Simulation summary

r2SCAN meta-GGA gives TaVGa in Imma a magnetic moment of 0.0 μB per atom.

r2SCAN+rVV10 gives Ga2AlAsTe3 in Cm a magnetic moment of 0.0 μB per atom.

r2SCAN meta-GGA gives Sc2Ni3Ge5 in Cmc21 a magnetic moment of 0.0 μB per atom.

r2SCAN meta-GGA predicts that Ag2BeSiSe4 in I-4 has a magnetic moment of 0.0 μB per atom.

optB86b-vdW gives InGeSe in R-3m a magnetic moment of 0.0 μB per atom.

r2SCAN meta-GGA gives YCoIn5 in P4/mmm a magnetic moment of 0.0 μB per atom.

r2SCAN meta-GGA predicts that Y2HgO4 in C2/m has a magnetic moment of 0.0 μB per atom.

DFT (PBEsol) gives rock-salt ThSe a magnetic moment of 0.0 μB per atom.

HSE06 hybrid DFT gives stannite-type Cu2CdSiTe4 a magnetic moment of 0.0 μB per atom.

DFT (PBEsol) gives HfZr2Rh3 in P-3m1 a magnetic moment of 0.0 μB per atom.

r2SCAN meta-GGA gives NdP5 in P21/m (remark: 4f moments left out) a magnetic moment of 0.0 μB per atom.

r2SCAN meta-GGA predicts that dolomite-type CaSn(BO3)2 has a magnetic moment of 0.0 μB per atom.

r2SCAN meta-GGA predicts that Ni3PdSi4 in P21/m has a magnetic moment of 0.0 μB per atom.

r2SCAN meta-GGA gives Cd4Te2SeS in I-4 a magnetic moment of 0.0 μB per atom.

r2SCAN+D4 gives C18H14O2N4 in C2/c a magnetic moment of 0.0 μB per atom.

r2SCAN meta-GGA gives Ni2PtGa in P4/mmm a magnetic moment of 0.2 μB per atom.